Calculated properties

r²SCAN predicts that C on Si's site at the extrinsic stacking fault on (111) in SiC (F-43m) (charge 0) has a Bader charge of C (on the site nearest the fault plane) of 0.09 e, a distance from C to its nearest atom (on the site nearest the fault plane) of 1.676 Å, a Bader charge of C (far from the fault) of 0.08 e, a distance from C to its nearest atom (far from the fault) of 1.681 Å and a relaxation volume (far from the fault) of -9.6 Å³.

r2SCAN on r2SCAN+rVV10 geometries gives a C atom (bonded to H and 2 C; one of 3 alike) of intact adsorbed pyridine on dried amorphous SiO2, with strained, exposed Si and 1.4 free OH per nm² (coverage 0.69 per nm²) (remark: one small patch, and a learned potential made the glass; the surface is metastable, as it has a lower form) a Bader charge of C (ground state) of 0.04 e and a range of the initial-state C 1s shifts over the like atoms (highest less lowest) of 0.36 eV.

r2SCAN on r2SCAN+rVV10 geometries predicts that a C atom (in C3H6O2; bonded to 3 H and C) of reacted EtCOOH (inserted into a surface Si-Si bond) on Si(100)-(2×1), with one Cl on each dimer atom (coverage 0.85 per nm²) (remark: other products may be lower) has a Bader charge of C (ground state) of -0.03 e, a Bader charge of C (with the core hole, counting its charge) of -1.11 e and an adsorbate's gain of Bader electrons with the core hole (which overstates the charge transfer) of 0.17.

r²SCAN gives C on Si's site at the stacking fault on (110) in WSi2 (I4/mmm) (with a shift of 1/4[1-11]) a Bader charge of C (on the site nearest the fault plane) of -1.48 e, a distance from C to its nearest atom (on the site nearest the fault plane) of 2.074 Å, a Bader charge of C (far from the fault) of -1.34 e, a distance from C to its nearest atom (far from the fault) of 2.07 Å and a relaxation volume (far from the fault) of -3.5 Å³.

r2SCAN on r2SCAN+rVV10 geometries gives a C atom (bonded to H and 2 C; C-C 1.38 to 1.40 Å) of gaseous benzotriazole (isolated molecule) a Bader charge of C (ground state) of 0.10 e and a Bader charge of C (with the core hole, counting its charge) of -1.25 e.

r2SCAN on r2SCAN+rVV10 geometries gives a C atom (bonded to 3 H and C; one of 2 alike) of intact adsorbed iPrOH on Mo(110), with half a layer of O in threefold hollows (2×1) (coverage 0.89 per nm²) a Bader charge of C (ground state) of -0.04 e.

r2SCAN on r2SCAN+rVV10 geometries gives a C atom (in C4H10Al; bonded to 2 H, C and Al; C-C 1.53 Å, C-Al 1.98 Å) of reacted AlEt3 (split into C4H10Al (on Co) and C2H5 (on Co)) on bare Co(0001) (coverage 1.19 per nm²) (remark: other products may be lower) a Bader charge of C (ground state) of -0.65 e.

r²SCAN predicts that C on Al's site in wurtzite AlN (P63mc) (charge +1, atom: C with 4 N at 1.57 to 1.59 Å, part of the defect) has a Bader charge of C (ground state) of 0.99 e.

r2SCAN on r2SCAN+rVV10 geometries predicts that a C atom (bonded to 3 H and N; C-N 1.46 Å) of intact adsorbed Hf(NMe2)4 on clean m-ZrO2(-111) (θ = 0.75 nm⁻²) has a Bader charge of C (ground state) of 0.32 e, a Bader charge of C (with the core hole, counting its charge) of -0.78 e and an adsorbate's gain of Bader electrons with the core hole (which overstates the charge transfer) of 0.16.

r2SCAN on r2SCAN+rVV10 geometries predicts that a C atom (bonded to 3 H and Si; one of 3 alike) of intact adsorbed SiHMe3 on clean Cu(111) surface (θ = 1.14 nm⁻²) has a Bader charge of C (ground state) of -0.74 e.

r2SCAN on r2SCAN+rVV10 geometries predicts that a C atom (in C2H6N; bonded to 3 H and N; C-N 1.45 Å) of the adsorbed product of the step Ta(NMe2)5 → Ta(NMe2)4* + NMe2* on bare Ru(0001) (coverage 0.99 per nm²) (remark: the product may have lower forms) has a Bader charge of C (ground state) of 0.42 e, a Bader charge of C (with the core hole, counting its charge) of -0.75 e and an adsorbate's gain of Bader electrons with the core hole (which overstates the charge transfer) of 0.67.

r2SCAN on r2SCAN+rVV10 geometries predicts that a C atom (in C4H12N, which has no bond to the surface; bonded to 3 H and C) of reacted BuNH2 (turned into C4H12N (with H from the slab, with no bond to the surface)) on TiN(111) with a complete O monolayer at the would-be N positions and 1/3 ML of H bound to O (θ = 1.08 nm⁻²) (remark: an idealized termination; other products may be lower; the hole is probably overscreened in this small cell; a charge-transfer final state, so the main line may lie higher) has a Bader charge of C (with the core hole, counting its charge) of -1.16 e and an adsorbate's gain of Bader electrons with the core hole (which overstates the charge transfer) of 0.57.

r2SCAN on r2SCAN+rVV10 geometries predicts that a C atom (in C2H5; bonded to 2 H and C, and to Ir of the surface) of reacted GaEt3 (split into C2H5Ga (on Ir and O), C2H5 (on O) and C2H5 (on Ir)) on Ir(111), with a quarter layer of O in fcc hollows (2×2) (coverage 0.98 per nm²) (remark: other products may be lower) has a Bader charge of C (ground state) of -0.13 e, a Bader charge of C (with the core hole, counting its charge) of -1.07 e and an adsorbate's gain of Bader electrons with the core hole (which overstates the charge transfer) of 0.75.

r2SCAN on r2SCAN+rVV10 geometries gives a C atom (bonded to 3 H and Sb; one of 3 alike) of gaseous trimethylantimony (SbMe3) (isolated molecule) a Bader charge of C (ground state) of -0.38 e and a Bader charge of C (with the core hole, counting its charge) of -1.22 e.

r2SCAN on r2SCAN+rVV10 geometries gives a C atom (bonded to 3 H and C) of intact adsorbed EtOH on amorphous Al2O3 bearing 7.2 OH groups per square nanometer (θ = 0.90 nm⁻²) (remark: one small patch, and a learned potential made the glass; the surface is metastable, as it has a lower form) a Bader charge of C (ground state) of 0.00 e, a Bader charge of C (with the core hole, counting its charge) of -1.09 e and an adsorbate's gain of Bader electrons with the core hole (which overstates the charge transfer) of 0.07.

r²SCAN predicts that cleavage along a (111) plane decorated with C interstitials in Al (Fm-3m) (1 C per 4 primitive in-plane unit cells (planar density 3.63 × 10¹⁴ cm⁻²), electrically neutral cell, fracture plane between layers 2.30 Å apart, C inside the crystal before fracture) has a Bader charge of C of -3.43 e, a shortest C-Al distance of 2.062 Å and an expansion normal to the sheet of 0.12 Å.

r2SCAN on r2SCAN+rVV10 geometries gives a C atom (in C5CrO5; bonded to O and Cr, and to 2 Ru and Al of the surface; one of 2 alike) of reacted Cr(CO)6 (split into C5CrO5 (on Al and Ru) and CO (on Al and Ru)) on pristine RuAl (110) facet (θ = 1.00 nm⁻²) (remark: other products may be lower) a Bader charge of C (ground state) of 0.17 e, a Bader charge of C (with the core hole, counting its charge) of -0.45 e, an adsorbate's gain of Bader electrons with the core hole (which overstates the charge transfer) of 1.04 and a range of the initial-state C 1s shifts over the like atoms (highest less lowest) of 0.31 eV.

r2SCAN on r2SCAN+rVV10 geometries predicts that a C atom (bonded to 3 H and C) of intact adsorbed EtCOOH on clean Rh(111) surface (θ = 1.01 nm⁻²) (remark: the hole is probably overscreened in this small cell; a charge-transfer final state, so the main line may lie higher) has a Bader charge of C (with the core hole, counting its charge) of -1.12 e and an adsorbate's gain of Bader electrons with the core hole (which overstates the charge transfer) of 0.41.

r²SCAN gives C hopping between interstitial positions in TaN (P-6m2) (at rest C takes a site of N and pushes that atom out, at the highest saddle for diffusion within the (001) plane, C next to 3 N and 6 Ta) a Bader charge of C of -1.12 e and a Bader volume of C of 8.2 Å³.

r²SCAN predicts that a complex of a N atom occupying an O lattice site and a C atom occupying an O lattice site in ordered Hf0.5Zr0.5O2 (Pc) (polar orthorhombic phase, Hf and Zr in alternate (001) planes, charge +1, on the O site with 2 Hf at 2.12 to 2.24 Å and 2 Zr at 2.15 to 2.26 Å and the O site with 2 Hf at 2.13 to 2.25 Å and 2 Zr at 2.13 to 2.26 Å, atom: C with 1 N at 1.32 Å, 2 Zr at 2.20 to 2.23 Å and 2 Hf at 2.52 to 2.88 Å, part of the defect) has a Bader charge of C (ground state) of -0.14 e.

r2SCAN on r2SCAN+rVV10 geometries predicts that a C atom (in C6H18HfN3; bonded to 3 H and N; one of 6 alike) of the adsorbed product of the step O-H* + HfCp(NMe2)3 → O-Hf(NMe2)3* + CpH on hydroxylated monoclinic HfO2(-111) surface (2.3 terminal OH/nm², 2.3 bridging OH/nm²) (θ = 0.76 nm⁻²) (remark: the product may have lower forms) has a Bader charge of C (ground state) of 0.37 e, a Bader charge of C (with the core hole, counting its charge) of -0.74 e, an adsorbate's gain of Bader electrons with the core hole (which overstates the charge transfer) of 0.18 and a range of the initial-state C 1s shifts over the like atoms (highest less lowest) of 0.19 eV.

r2SCAN on r2SCAN+rVV10 geometries predicts that a C atom (in C2H6N; bonded to 3 H and N; one of 2 alike) of the adsorbed product of the step Hf(NMe2)4 → Hf(NMe2)3* + NMe2* on pristine GaN (10-10) facet (θ = 1.01 nm⁻²) (remark: the product may have lower forms) has a Bader charge of C (ground state) of 0.38 e, a Bader charge of C (with the core hole, counting its charge) of -0.76 e and an adsorbate's gain of Bader electrons with the core hole (which overstates the charge transfer) of 0.23.

r2SCAN on r2SCAN+rVV10 geometries gives a C atom (in C5H5; bonded to H and 2 C, and to W of the surface; C-C 1.47 to 1.48 Å, C-surface W 2.37 Å; one of 2 alike) of the adsorbed product of the step RuCp2 → Ru(C5H5)* + C5H5* on clean W(110) surface (θ = 0.88 nm⁻²) (remark: the product may have lower forms) a Bader charge of C (ground state) of -0.35 e, a Bader charge of C (with the core hole, counting its charge) of -1.22 e, an adsorbate's gain of Bader electrons with the core hole (which overstates the charge transfer) of 0.88 and a range of the initial-state C 1s shifts over the like atoms (highest less lowest) of 0.25 eV.

r2SCAN on r2SCAN+rVV10 geometries gives a C atom (in C9H24HfN3; bonded to 2 H, N and C; one of 3 alike) of the adsorbed product of the step Si-H* + Hf(NEtMe)4 → Si-Hf(NEtMe)3* + HNEtMe on dimerized (100) surface of Si0.5Ge0.5 with (2×1) periodicity and one hydrogen atom adsorbed on each dimer atom (θ = 0.82 nm⁻²) (remark: one random arrangement of the alloy; the product may have lower forms) a Bader charge of C (ground state) of 0.45 e, a Bader charge of C (with the core hole, counting its charge) of -0.71 e, an adsorbate's gain of Bader electrons with the core hole (which overstates the charge transfer) of 0.16 and a range of the initial-state C 1s shifts over the like atoms (highest less lowest) of 0.17 eV.

r2SCAN on r2SCAN+rVV10 geometries predicts that a C atom (bonded to H and 2 C; C-C 1.35 to 1.46 Å; the lower in binding energy of 2 such) of gaseous 1-ethylcyclopentadiene (EtCpH) (isolated gas-phase molecule) has a Bader charge of C (ground state) of -0.10 e and a Bader charge of C (with the core hole, counting its charge) of -1.24 e.